compound	space group	case	method	PBEsol energy relative to the mixture of competing phases [meV per atom]
tetragonal Ga2GeSe	I-42d, no. 122	compare: mixture	PBEsol against the same mixture relaxed again	13
Ni2TiIn	Fm-3m	compare: mixture	PBEsol against the same mixture relaxed again	21